First-principles data

formula; space group; system; theory; result
CsZnFe2Cl8; C2/m; -; HSE06; "magnitude of the largest Fe magnetic moment within atomic spheres 4.06 μB; magnitude of the largest Cl magnetic moment within atomic spheres 0.19 μB"
PtLuGe; Pnma; -; r²SCAN; "EFG Vzz (Pt) 14.9 ×10²¹ V/m²; EFG asymmetry parameter η at the Pt site 0.12"
La12Co6Cu; Im-3; -; r²SCAN; TCW 140 K
Nb2Mn3Si; P63/mmc; -; r²SCAN + SOC; "MAE density -0.13 MJ/m³; magnetocrystalline anisotropy (MCA) -0.022 meV per magnetic atom"
La2RuIr3Si4; P-4m2; -; r²SCAN; EFG Vzz (Ru) 1.47 ×10²¹ V/m²
parakeldyshite (ZrNa₂Si₂O₇); -; mobile holes (h⁺); r²SCAN + SOC; (PF/τ)_max (900 K) 18 ×10¹⁰ W/(m K² s)
PtInGa; Pnma; -; r²SCAN; "EFG Vzz (Pt) -4.64 ×10²¹ V/m²; EFG asymmetry parameter η at the Pt site 0.95"
MoBaN₃; C2/m; -; r²SCAN; hole polaron effective mass 2.6 mₑ
Bi₂SrBa₃O₉; P3̄m1; -; HSE06 + SOC; "intrinsic Saa(900 K) -674 μV/K; intrinsic Scc(900 K) -662 μV/K"
PtAgAuZn; P4mm; -; r²SCAN; "EFG Vzz (Pt) 14.1 ×10²¹ V/m²; EFG asymmetry parameter η at the Pt site 0.00; EFG Vzz (Au) 7.65 ×10²¹ V/m²; EFG asymmetry parameter η at the Au site 0.00"
Al₃YN₄; Cm; N antisite on the Al site, lattice site 2a (0.75 0 0.41), growth environment most favourable for its incorporation; r²SCAN with HSE06 band edges; formation energy at the VBM for charge state +2 3.05 eV
MnBeSe₂; I4̄2d; -; r²SCAN + SOC; "MAE density 0.14 MJ/m³; magnetocrystalline anisotropy (MCA) 0.073 meV per magnetic atom"
Ir₂Rh₃Ni₄; C2/m; Mössbauer signal from 193Ir nuclei; r²SCAN; "QS(Ir) 0.74 mm/s; EFG Vzz (Ir) 4.74 ×10²¹ V/m²; EFG asymmetry parameter η at the Ir site 0.27"
diamond cubic Si; Fd3̄m; substitutional Al dopant paired with a substitutional B dopant; HSE06; "binding energy (positive = bound) for Al_{Si}′ + B_{Si}′ + h⁺ ⇌ (Al_{Si}–B_{Si})′ 0.16 eV; binding energy (positive = bound) for Al_{Si}′ + B_{Si}′ ⇌ (Al_{Si}–B_{Si})′′ -0.27 eV"
YbPd(111)/SrMg₂Sb₂(0001) stack; -; -; r²SCAN+rVV10; interface dipole potential step ΔV -0.92 eV
Ni3Pt; Cmcm; -; r²SCAN + SOC; "local orbital moment on Pt for spin quantisation along the a axis 0.101 μB; μ_orb of Pt (spins ∥ b) 0.104 μB"